* L12 Pt3Cu in Pm-3m: DFT-PBEsol near-Fermi-level density of states (DOS, window half-width ≈ 0.2 eV) 0.865 states/eV per atom, Drude plasma energy ħω_p averaged over directions 6.495 eV, ⟨ρλ⟩ (orientational average) 6.841 10⁻¹⁶ Ω m², total energy with respect to the Cmmm structure 9.53 meV/atom
* Al1 N2 W1 in P3m1: vdW-DF-cx near-Fermi-level density of states (DOS, window half-width ≈ 0.2 eV) 0.666 states/eV per atom, mean Fermi speed 2.424 10⁵ m/s
* Zn3In in I4/mmm, on the lattice of Pd3In: SOGGA near-Fermi-level density of states (DOS, window half-width ≈ 0.2 eV) 0.279 states/eV per atom
* Ta3Fe in P4/mmm: DFT (LDA) near-Fermi-level density of states (DOS, window half-width ≈ 0.2 eV) 0.712 states/eV per atom, mean Fermi speed 4.398 10⁵ m/s, spin polarisation of the electronic states near the Fermi level 10.27 %, largest atomic spin magnetic moment 0.567 μ_B
* N1 Pt1 Ti2 in R-3m: DFT-HSE06 near-Fermi-level density of states (DOS, window half-width ≈ 0.2 eV) 0.406 states/eV per atom, mean Fermi speed 4.797 10⁵ m/s
* Fe2 Mn1 Ru1 in I4/mmm: HSEsol near-Fermi-level density of states (DOS, window half-width ≈ 0.2 eV) 0.946 states/eV per atom, mean Fermi speed 4.126 10⁵ m/s
* N4 Ta1 V2 Zr1 in Pmm2: DFT-r2SCAN near-Fermi-level density of states (DOS, window half-width ≈ 0.2 eV) 0.528 states/eV per atom
* B20 PtAl in P213: DFT-r2SCAN near-Fermi-level density of states (DOS, window half-width ≈ 0.2 eV) 0.192 states/eV per atom
* Al2 B1 In1 Sb4 in Amm2: DFT-PBEsol near-Fermi-level density of states (DOS, window half-width ≈ 0.2 eV) 0.067 states/eV per atom, shear modulus (VRH average) 29.14 GPa, isotropic Young's modulus in the Voigt–Reuss–Hill (VRH) scheme 74.27 GPa, Poisson's ratio from the Hill-averaged bulk and shear moduli 0.274, empirically predicted hardness H_V 4.401 GPa, aggregate compressional wave velocity V_P 4.308 km s⁻¹
* Mo4 Nb1 Ru1 in Cmm2: vdW-DF-cx near-Fermi-level density of states (DOS, window half-width ≈ 0.2 eV) 0.996 states/eV per atom, spin polarisation of the electronic states near the Fermi level -4.10 %, largest atomic spin magnetic moment 0.317 μ_B
* N1 S1 Y2 in R3m: AM05 near-Fermi-level density of states (DOS, window half-width ≈ 0.2 eV) 0.447 states/eV per atom, mean Fermi speed 3.785 10⁵ m/s
* Hf3 Se4 Te2 in P3m1: r2SCAN+D3(BJ) near-Fermi-level density of states (DOS, window half-width ≈ 0.2 eV) 0.127 states/eV per atom
* HfNi3 in Pm-3m: DFT-PBEsol near-Fermi-level density of states (DOS, window half-width ≈ 0.2 eV) 0.547 states/eV per atom, mean Fermi speed 1.430 10⁵ m/s, shear modulus (VRH average) 86.78 GPa, isotropic Young's modulus in the Voigt–Reuss–Hill (VRH) scheme 227.6 GPa, C11 292.6 GPa, C12 155.1 GPa
* Hf1 Ni1 Pt1 Si2 in I-4m2: HSE12 near-Fermi-level density of states (DOS, window half-width ≈ 0.2 eV) 0.406 states/eV per atom
* Ge1 In1 Te2 in R-3m, biaxially strained by +3% in the (0001) plane, cell otherwise fixed: BEEF-vdW near-Fermi-level density of states (DOS, window half-width ≈ 0.2 eV) 0.533 states/eV per atom, mean Fermi speed 6.138 10⁵ m/s, ΔE vs. the undeformed cell 13.16 meV/atom, ⟨σ_∥⟩ (tension positive) 2.170 GPa
* Hf1 Hg1 Pd1 in P4/nmm, keeping the MgHfPd lattice: BEEF-vdW near-Fermi-level density of states (DOS, window half-width ≈ 0.2 eV) 0.520 states/eV per atom
* F6 Pd1 Pt1 in R-3: DFT-PBEsol near-Fermi-level density of states (DOS, window half-width ≈ 0.2 eV) 1.166 states/eV per atom
* TiZr2Pt in Ama2, on the lattice of TiNb2Pt: DFT-PBEsol near-Fermi-level density of states (DOS, window half-width ≈ 0.2 eV) 1.014 states/eV per atom
* SnMoS4 in Cm, +4.5% biaxial strain in the (100) plane: DFT (LDA) near-Fermi-level density of states (DOS, window half-width ≈ 0.2 eV) 0.409 states/eV per atom, ΔE vs. the undeformed cell 32.00 meV/atom, ⟨σ_∥⟩ (tension positive) 5.328 GPa
* Mo2 Si4 Ta1 Ti1 in Pmm2, [010] axis strained uniaxially by -1.5%: MS1 near-Fermi-level density of states (DOS, window half-width ≈ 0.2 eV) 0.456 states/eV per atom, ΔE vs. the undeformed cell 2.830 meV/atom, σ_uniaxial (tensile > 0) -3.933 GPa
* N4 W1 Zr3 in Pmm2: rVV10 near-Fermi-level density of states (DOS, window half-width ≈ 0.2 eV) 0.396 states/eV per atom
* Mg2 Pd3 Sc1 in P4/mmm, [110] axis strained uniaxially by +1.5%: TM near-Fermi-level density of states (DOS, window half-width ≈ 0.2 eV) 0.476 states/eV per atom
* Al1 Cu1 Pt2 in P4/mmm: AM05 near-Fermi-level density of states (DOS, window half-width ≈ 0.2 eV) 0.188 states/eV per atom, mean Fermi speed 5.822 10⁵ m/s
* MnNi2Al in Fm-3m: r2SCAN+SOC near-Fermi-level density of states (DOS, window half-width ≈ 0.2 eV) 0.633 states/eV per atom, largest atomic spin magnetic moment 3.716 μ_B, highest atom-resolved orbital moment m_L in absolute value 0.029 μ_B
* Co2 Ir1 Ti1 in P4/mmm, keeping the TiIrPt2 lattice: rMS-RPBEl near-Fermi-level density of states (DOS, window half-width ≈ 0.2 eV) 0.648 states/eV per atom, mean Fermi speed 3.036 10⁵ m/s, spin polarisation of the electronic states near the Fermi level -71.05 %, largest atomic spin magnetic moment 1.672 μ_B
* Hf1 Ru2 Sb2 Zr1 in P-4m2, +2.4% strain along [110], no Poisson relaxation: optB88-vdW near-Fermi-level density of states (DOS, window half-width ≈ 0.2 eV) 1.387 states/eV per atom, ΔE vs. the undeformed cell 8.420 meV/atom, σ_uniaxial (tensile > 0) 4.634 GPa
* Al1 Ba1 Pd2 in P63/mmc: AM05 near-Fermi-level density of states (DOS, window half-width ≈ 0.2 eV) 0.481 states/eV per atom
* Co1 Mn2 Sn1 in F-43m, [111] axis strained uniaxially by +1.2%: revTPSS near-Fermi-level density of states (DOS, window half-width ≈ 0.2 eV) 1.025 states/eV per atom, mean Fermi speed 2.516 10⁵ m/s, spin polarisation of the electronic states near the Fermi level -56.61 %, largest atomic spin magnetic moment 3.432 μ_B
* Mn2B2Si in Cmmm: r2SCAN+rVV10 near-Fermi-level density of states (DOS, window half-width ≈ 0.2 eV) 0.341 states/eV per atom
* C3 Cr2 Ti2 in C2/m: OFR2 near-Fermi-level density of states (DOS, window half-width ≈ 0.2 eV) 0.672 states/eV per atom
* Mo1 P2 in C2/m, external pressure of 6 GPa: DFT-PBEsol near-Fermi-level density of states (DOS, window half-width ≈ 0.2 eV) 0.202 states/eV per atom
* F1 O2 Pd1 in C2221: vdW-DF-C09 near-Fermi-level density of states (DOS, window half-width ≈ 0.2 eV) 0.461 states/eV per atom